DFT results

Ni5In2 (space group Cccm), -3% (001) biaxial strain
functional: DFT (r2SCAN)
DOS near EF (about ±0.4 eV): 0.855 states/eV per atom
E_strained − E_unstrained: 19.16 meV atom⁻¹
average in-plane normal stress (+ tensile, − compressive): -7.694 GPa

V2NiRu7Si6 (space group Fmm2), -2.25% (001) biaxial strain
functional: OFR2
DOS near EF (about ±0.4 eV): 0.544 states/eV per atom

Ga3B4As4Sb3 (space group R3m)
functional: SG4
DOS near EF (about ±0.4 eV): 0.326 states/eV per atom

Rh4AuMg3 (space group I4_1/amd), at 5 GPa
functional: DFT (LDA)
DOS near EF (about ±0.4 eV): 0.839 states/eV per atom

Y6IrSe12 (space group R-3)
functional: DFT-PBEsol
DOS near EF (about ±0.4 eV): 0.755 states/eV per atom

Ni13CoIr2 (space group P4/mmm)
functional: DFT-PBEsol
DOS near EF (about ±0.4 eV): 1.665 states/eV per atom
spin polarization near EF: -46.23 %
maximum local spin moment: 1.776 μ_B

Zr4Ni5Ag3Sn4 (space group P-43m)
functional: MS2
DOS near EF (about ±0.4 eV): 0.357 states/eV per atom

MoCo2Pt (space group I4/mmm), at 5 GPa
functional: optB88-vdW
DOS near EF (about ±0.4 eV): 1.197 states/eV per atom
maximum local spin moment: 0.690 μ_B

Al5Zn (space group Pmma)
functional: hybrid DFT (HSE06)
remark: doubtful: the k-mesh, or the interpolation on it, may be too coarse
DOS near EF (about ±0.4 eV): 0.316 states/eV per atom

HfTi2VO8 (space group C222), biaxially strained by +1.6% in the (100) plane, cell otherwise fixed
functional: DFT-PBEsol
DOS near EF (about ±0.4 eV): 0.328 states/eV per atom
spin polarization near EF: 87.97 %
maximum local spin moment: 0.894 μ_B
E_strained − E_unstrained: 6.769 meV atom⁻¹
average in-plane normal stress (+ tensile, − compressive): 6.039 GPa

Pd8SbP2 (space group C2/m), -1.5% (100) biaxial strain
functional: hybrid DFT (HSE06)
DOS near EF (about ±0.4 eV): 0.275 states/eV per atom

TaCoIr (space group Pmma)
functional: DFT (r2SCAN)
DOS near EF (about ±0.4 eV): 0.528 states/eV per atom
relative energy vs. Pmmm ordering: 10.10 meV atom⁻¹

TaNb2Mo3 (space group I4/mmm), ordered, space group I4/mmm, 67% unlike pairs
functional: DFT (r2SCAN)
DOS near EF (about ±0.4 eV): 0.698 states/eV per atom
relative energy vs. P4/mmm ordering: 0.640 meV atom⁻¹

MnPtTe (space group R3m), uniaxial [1-100] strain of -1%
functional: SOGGA
DOS near EF (about ±0.4 eV): 0.304 states/eV per atom
maximum local spin moment: 4.091 μ_B

Pd9CuSn2 (space group P4/mmm), uniaxial [110] strain of -1%
functional: DFT (r2SCAN)
DOS near EF (about ±0.4 eV): 0.752 states/eV per atom
E_strained − E_unstrained: 0.526 meV atom⁻¹
uniaxial stress σ (positive in tension): -1.181 GPa

CoTl2 (space group Fddd)
functional: DFT-PBEsol
DOS near EF (about ±0.4 eV): 0.975 states/eV per atom
spin polarization near EF: -45.63 %
maximum local spin moment: 0.713 μ_B